Simulation summary

Compound, Symmetry, Method, Remark, Result
tetragonal PbTiO3, P4mm, DFT (r2SCAN), signs depend on the cell's orientation, second-harmonic coefficient (d31) -19.1 pm/V; second-harmonic coefficient (d33) 2.49 pm/V
AlZn₂O₂N, Cmc2₁, DFT (r2SCAN), signs depend on the cell's orientation, second-harmonic coefficient (d33) 5.72 pm/V; second-harmonic coefficient (d31) -1.53 pm/V; second-harmonic coefficient (d32) 0.28 pm/V
LaSiBO5, P31, DFT (r2SCAN), signs depend on the cell's orientation, second-harmonic coefficient (d11) 0.74 pm/V; second-harmonic coefficient (d33) -0.64 pm/V; second-harmonic coefficient (d31) 0.35 pm/V; second-harmonic coefficient (d22) 0.31 pm/V
AlSrGeH, P3m1, DFT (r2SCAN), signs depend on the cell's orientation, second-harmonic coefficient (d33) 187 pm/V; second-harmonic coefficient (d31) 33.4 pm/V; second-harmonic coefficient (d22) 18.8 pm/V
Hg₃MgS₄, P-43m, DFT (r2SCAN), signs depend on the cell's orientation, second-harmonic coefficient (d14) 45.7 pm/V
GaBe₂CuSe₄, I-42m, DFT (r2SCAN), signs depend on the cell's orientation, second-harmonic coefficient (d14) 7.84 pm/V
AlCuGeSe₄, I-4, DFT (r2SCAN), signs depend on the cell's orientation, second-harmonic coefficient (d14) 45.0 pm/V; second-harmonic coefficient (d31) 2.40 pm/V
Ti₂Y₂O₇, Cmc2₁, DFT (r2SCAN), signs depend on the cell's orientation, second-harmonic coefficient (d31) 7.22 pm/V; second-harmonic coefficient (d33) 7.15 pm/V; second-harmonic coefficient (d32) -1.71 pm/V
ZB GaAs, -, DFT (r2SCAN), signs depend on the cell's orientation, second-harmonic coefficient (d14) 112 pm/V
Ag₂AsOF₅, Imm2, DFT (r2SCAN), signs depend on the cell's orientation, second-harmonic coefficient (d33) 1.95 pm/V; second-harmonic coefficient (d31) 0.34 pm/V; second-harmonic coefficient (d32) -0.31 pm/V
BiSr₄SbO, I4mm, DFT (r2SCAN), signs depend on the cell's orientation, second-harmonic coefficient (d33) 9.76 pm/V; second-harmonic coefficient (d31) -7.72 pm/V
γ-SeO2, Pmc21, DFT (r2SCAN), signs depend on the cell's orientation, second-harmonic coefficient (d33) -6.45 pm/V; second-harmonic coefficient (d31) -6.04 pm/V; second-harmonic coefficient (d32) -1.53 pm/V
shimazakiite-4O (Ca₂B₂O₅), -, DFT (r2SCAN), signs depend on the cell's orientation, second-harmonic coefficient (d14) 0.08 pm/V
Mg2TeSe, I-42d, DFT (r2SCAN), signs depend on the cell's orientation, second-harmonic coefficient (d14) -6.19 pm/V
GaRhTiMg, F-43m, DFT (r2SCAN), signs depend on the cell's orientation, second-harmonic coefficient (d14) 28.6 pm/V
CdMg₄Te₅, P3m1, DFT (r2SCAN), signs depend on the cell's orientation, second-harmonic coefficient (d33) -14.6 pm/V; second-harmonic coefficient (d31) 7.54 pm/V; second-harmonic coefficient (d22) -5.78 pm/V
Au₂SrF₁₂, P-4m2, DFT (r2SCAN), signs depend on the cell's orientation, second-harmonic coefficient (d31) -0.46 pm/V
SrLa2Se4, I-42d, DFT (r2SCAN), signs depend on the cell's orientation, second-harmonic coefficient (d14) 7.54 pm/V
Ti₃O₃N₂, Cm, DFT (r2SCAN), signs depend on the cell's orientation, second-harmonic coefficient (d13) 13.5 pm/V; second-harmonic coefficient (d32) -11.9 pm/V; second-harmonic coefficient (d12) -10.5 pm/V; second-harmonic coefficient (d33) 2.91 pm/V; second-harmonic coefficient (d31) -1.41 pm/V; second-harmonic coefficient (d11) -1.30 pm/V
Sn₄Se₃S, Pm, DFT (r2SCAN), signs depend on the cell's orientation, second-harmonic coefficient (d12) -11.2 pm/V; second-harmonic coefficient (d33) -8.05 pm/V; second-harmonic coefficient (d32) 3.15 pm/V; second-harmonic coefficient (d13) -2.90 pm/V; second-harmonic coefficient (d11) -2.72 pm/V; second-harmonic coefficient (d31) 0.25 pm/V
CsSiP₂O₇F, P2₁, DFT (r2SCAN), signs depend on the cell's orientation, second-harmonic coefficient (d22) 0.42 pm/V; second-harmonic coefficient (d23) -0.35 pm/V; second-harmonic coefficient (d16) -0.16 pm/V; second-harmonic coefficient (d14) -0.06 pm/V
Ga2Te3, Cc, DFT (r2SCAN), signs depend on the cell's orientation, second-harmonic coefficient (d33) 293 pm/V; second-harmonic coefficient (d12) 121 pm/V; second-harmonic coefficient (d11) -94.2 pm/V; second-harmonic coefficient (d32) -86.2 pm/V; second-harmonic coefficient (d31) -69.3 pm/V; second-harmonic coefficient (d13) 5.21 pm/V
Cd₂TeSe, P-4m2, DFT (r2SCAN), signs depend on the cell's orientation, second-harmonic coefficient (d31) 50.0 pm/V
half-Heusler SnCoV, F-43m, DFT (r2SCAN), signs depend on the cell's orientation, second-harmonic coefficient (d14) 215 pm/V
LuP₃O₉, Cc, DFT (r2SCAN), signs depend on the cell's orientation, second-harmonic coefficient (d32) 0.65 pm/V; second-harmonic coefficient (d11) 0.33 pm/V; second-harmonic coefficient (d33) -0.24 pm/V; second-harmonic coefficient (d13) -0.16 pm/V; second-harmonic coefficient (d31) -0.11 pm/V; second-harmonic coefficient (d12) -0.05 pm/V
RbGeB3O7, Pna21, DFT (r2SCAN), signs depend on the cell's orientation, second-harmonic coefficient (d33) -1.19 pm/V; second-harmonic coefficient (d32) 0.69 pm/V; second-harmonic coefficient (d31) 0.37 pm/V
Ag₂SrSiSeS₃, P1, DFT (r2SCAN), signs depend on the cell's orientation, second-harmonic coefficient (d32) 0.86 pm/V; second-harmonic coefficient (d31) -0.73 pm/V; second-harmonic coefficient (d12) 0.10 pm/V; second-harmonic coefficient (d14) 0.03 pm/V
Sm3CuSnS7, P63, DFT (r2SCAN), signs depend on the cell's orientation, second-harmonic coefficient (d33) -5.78 pm/V; second-harmonic coefficient (d31) -2.19 pm/V
IrAsTe, P2₁3, DFT (r2SCAN), signs depend on the cell's orientation, second-harmonic coefficient (d14) -29.9 pm/V
defect chalcopyrite Ga₂HgS₄, -, DFT (r2SCAN), signs depend on the cell's orientation, second-harmonic coefficient (d14) 25.6 pm/V; second-harmonic coefficient (d31) -5.08 pm/V
Zn₂OSe, I-42d, DFT (r2SCAN), signs depend on the cell's orientation, second-harmonic coefficient (d14) 5.26 pm/V
4H-GaSe, -, DFT (r2SCAN), signs depend on the cell's orientation, second-harmonic coefficient (d33) -0.80 pm/V; second-harmonic coefficient (d31) -0.66 pm/V